First-principles data

atomic Cl adsorbed on Si-terminated NbSi2(10-12) precovered with 7.8 CH3 per nm², 1.53 nm² cell
functional: rev-vdW-DF2
remark: the surface itself rearranges; may include a further rebuilding of the surface
closest Cl(ads)–Nb(surf) contact: 2.63 Å